MgZrGa6 (P4/mmm) by DFT (r2SCAN) → lattice constant a 5.854 Å, unit-cell parameter c 4.019 Å